DFT results

formula; space group; system; measured; functional; remark; result
(010)-oriented alpha-manganese(II) molybdate surface; -; -; -; r²SCAN+U; -; surface formation energy 0.36 J/m2
TaLu12Sb3O28; C2/m; -; -; r²SCANh; -; cell volume per atom 12.6 A^3/atom
KAu2Cd3; P6/mmm; -; -; r²SCAN; -; cell volume per atom 24.7 A^3/atom
Zn4CdTe4Se; Imm2; point defect Ge_Se; -; r²SCAN+rVV10, against HSE06's band edges; -; "position of the defect's donor level below E_CBM 1.79 eV; acceptor transition level relative to the valence band maximum 0.75 eV; min(ET − EV, EC − ET) for the deepest defect level 0.75 eV"
ThTl4Te4; C2/m; -; -; r²SCAN; -; cell volume per atom 38.4 A^3/atom
Ta2Te2Se; C2/m; neutral Se vacancy; -; r²SCAN+rVV10; -; change in net magnetic moment per vacancy 0.00 μ_B
Cr47C48Se; P-62m; no spin; -; r²SCAN; -; cell volume per atom 8.2 A^3/atom
SnK2S2; P21/c; -; -; r²SCAN+rVV10; -; incompressibility 19 GPa
Ga4HgAs4S; I-4; -; -; r²SCAN; -; ΔEf -0.37 eV per atom
CrTiSbO6; P42nm; -; -; r²SCAN+U; -; "maximum on-site magnetic moment 2.43 μ_B; magnetization 0.00 T; ferromagnetic stabilization energy relative to the lowest competing magnetic order -3 meV per magnetic atom"
Lu2GeO5; C2/c; -; -; the study of doping limits (r²SCAN, against HSE06's band edges); -; "CBM energy minus n-type Fermi-level pinning energy 1.07 eV; p-type doping limit relative to the valence band maximum 1.22 eV"
(31-2)-oriented ZnMg4O5 surface; C2/m; -; -; r²SCAN; -; E_vac − E_VBM 5.20 eV
Lu2BaSe4; Pnma; -; density = 6.97 g/cm³ (CaFe2O4 type, X-ray); r²SCAN+rVV10; -; "density 6.94 g/cm^3; energy above the convex hull of competing phases -68 meV per atom; cohesive energy per atom 5.42 eV per atom"
(20-21)-oriented PdMgLa surface; P-62m; -; -; PBEsol; -; surface formation energy 1.04 J/m2
(010)-oriented Ti3CSe surface; Cmcm; -; -; r²SCAN; on the first side of (010), with the saddle 0.35 eV below the gas; kinetic barrier to dissociative adsorption of H2 gas with the r2SCAN meta-GGA 0 eV
ZrLi2Rb2Se4; C222; -; -; r²SCAN+rVV10; -; magnetization M 0.00 μ_B/atom